Computed values

- polar orthorhombic (Pca21) HfO<sub>2</sub> with Ce on 12.5% of the cation sites, (111) film, equibiaxial strain +2%, one SQS realization (Hf<sub>28</sub>Ce<sub>4</sub>O<sub>64</sub>), lowest unconstrained path found for polarization switching in 32 f.u.: DFT (LDA) (remark: not checked against measurements) barrier height for polarization switching 30.9 meV per formula unit
- wurtzite Al0.67Sc0.33N with Ca on 2.08% of the cation sites and Ti on 2.08% of the cation sites, stress-free, one quasi-random Al30Sc16TiCaN48 cell, lowest unconstrained path found for polarization reversal in 48 formula units: HSE06 on r²SCAN+rVV10 geometries (remark: not checked against measurements) barrier height for polarization switching 64.9 meV per formula unit
- Ga and Y co-doped wurtzite AlN (12.5% and 12.5% of cation sites, respectively), no applied stress, one quasirandom Al<sub>36</sub>Ga<sub>6</sub>Y<sub>6</sub>N<sub>48</sub> supercell, single-domain homogeneous reversal by way of the h-BN-type structure: DFT-r2SCAN (remark: not checked against measurements) barrier height for polarization switching 253.1 meV per formula unit, ΔE between final and initial polarization states, E<sub>final</sub> − E<sub>initial</sub>, with dopants kept on their original sites -1.9 meV per formula unit
- polar o-HfO<sub>2</sub> with 6.25% of the cations replaced by Sc and 1.56% of the O sites left vacant as compensation, film orientation (111), biaxial strain +3%, one Hf<sub>30</sub>Sc<sub>2</sub>O<sub>63</sub> SQS, switching path: uniform, polar ↔ spacer layer swap: HSE06 on r²SCAN+rVV10 geometries (remark: not checked against measurements; may be too low, as this method's own top may lie elsewhere) barrier height for polarization switching 20.8 meV per formula unit
- polar Pca2₁ phase of ZrO<sub>2</sub> with 6.25 cat.% Al and Cl on 3.12% of anion sites, zero stress, single Zr<sub>30</sub>Al<sub>2</sub>O<sub>62</sub>Cl<sub>2</sub> SQS, homogeneous polarization switching via Pbcm, O ions crossing the cation planes: HSE06 on r²SCAN+rVV10 geometries (remark: not checked against measurements) barrier height for polarization switching 153.8 meV per formula unit
- vacancy-compensated, anion-doped Pca2₁ Hf<sub>0.5</sub>Zr<sub>0.5</sub>O<sub>2</sub> with N on 3.12% of anion sites and 1.56% of O sites empty, (111) film, equibiaxial strain 0%, one SQS realization (Hf<sub>16</sub>Zr<sub>16</sub>O<sub>61</sub>N<sub>2</sub>), lowest unconstrained path found for polarization switching in 32 f.u.: DFT (LDA) (remark: not checked against measurements) barrier height for polarization switching 39.4 meV per formula unit
- polar o-Hf<sub>0.25</sub>Zr<sub>0.75</sub>O<sub>2</sub> with 6.25% of the cations replaced by Mg and 3.12% of the O sites left vacant as compensation, zero pressure, single Zr<sub>23</sub>Hf<sub>7</sub>Mg<sub>2</sub>O<sub>62</sub> SQS realization, lowest switching path found with all atoms free to move independently, 32 f.u.: r²SCAN+rVV10 (remark: not checked against measurements) barrier height for polarization switching 19.6 meV per formula unit
- polar o-HfO<sub>2</sub> with 6.25% of the cations replaced by Ca and 3.12% of the O sites left vacant as compensation, (001) film with ε<sub>xx</sub> = ε<sub>yy</sub> = +2% in the film plane, one Hf<sub>30</sub>Ca<sub>2</sub>O<sub>62</sub> SQS supercell, homogeneous reversal via space group Pbcm, O atoms traversing the cation planes: DFT-r2SCAN (remark: not checked against measurements) barrier height for polarization switching 170.7 meV per formula unit, ΔE between final and initial polarization states, E<sub>final</sub> − E<sub>initial</sub>, with dopants kept on their original sites 0.0 meV per formula unit, half of the polarisation reversal 2P_s along the c-axis 68.8 μC cm⁻²